Simulation summary

tetragonal Mg₂ZrIn₃(110) (P4/mmm) was studied in r2SCAN, where its work function φ equals 3.92 eV. trigonal BaIn₂Ge₂(101̄1) (P3̄m1) was studied in PBEsol, where its work function φ equals 3.43 eV. Within r2SCAN, hexagonal C40 titanium disilicide(0001) is found to have a work function φ of 3.79 eV. When TiSi2 (Fddd) is measured, the work function is 4 eV (approximate mid-value of reported values). cubic Ag₂HfIn(110) (Fm3̄m) was studied in r2SCAN, where its work function φ equals 4.56 eV. Within r²SCAN+rVV10, orthorhombic Ca₇Bi₃O₂(010) (Cmmm) is found to have a work function φ of 2.22 eV. orthorhombic IrCuB(010) (Fdd2) was studied in r2SCAN, where its work function φ equals 5.25 eV. monoclinic Pt₆Si₅(100) (P2₁/m) was studied in r2SCAN, where its work function φ equals 4.60 eV. monoclinic Sc₆InS₃(201̄) (P2₁/m) was studied in r2SCAN, where its work function φ equals 3.58 eV. tetragonal Mn₂Ga₅(110) (P4/mbm) was studied in r2SCAN, where its work function φ equals 4.41 eV. Within r²SCAN+D4, the (021) surface of YSe5 (Cmcm) is found to have a work function φ of 5.69 eV. The (110) surface of CsHg3Bi (Cmcm) was studied in r²SCAN+rVV10, where its work function φ equals 3.88 eV. Within r2SCAN, the (301) surface of Cu8Ge (I4/mmm) is found to have a work function φ of 4.87 eV. Within r2SCAN, trigonal Ba₃O₂Cl(101̄1) (P3̄m1) is found to have a work function φ of 2.59 eV. rhombohedral TlHfTe₂(0001) (R3̄m) was studied in r2SCAN, where its work function φ equals 2.74 eV. orthorhombic Sc₅Ga₂Sb(011) (Cmcm) was studied in r²SCAN+rVV10, where its work function φ equals 3.46 eV. tetragonal Sc₄Pt₃Al₁₆(113) (P4/mmm) was studied in r2SCAN, where its work function φ equals 4.14 eV. Within r2SCAN, triclinic Sr₅Ti₅O₁₃(011) (P1̄) is found to have a work function φ of 2.46 eV. Within r2SCAN, B32 sodium thallide(110) is found to have a work function φ of 3.15 eV. tetragonal In₂Ga(112) (I4/mcm) was studied in r²SCAN+rVV10, where its work function φ equals 4.00 eV. Within r²SCAN+rVV10, orthorhombic Pd₅ZnAl₂(041) (Pbam) is found to have a work function φ of 4.82 eV. Within r2SCAN, tetragonal ScTiAs(001) (I4/mmm) is found to have a work function φ of 2.48 eV. Within r²SCAN+rVV10, tetragonal Na₈Cd(310) (I4/mmm) is found to have a work function φ of 2.70 eV. rhombohedral Cr₃N₂(112̄6) (R3̄c) was studied in r2SCAN, where its work function φ equals 4.00 eV. Within r²SCAN+rVV10, AuCu3-type ThSn₃(221) is found to have a work function φ of 3.91 eV.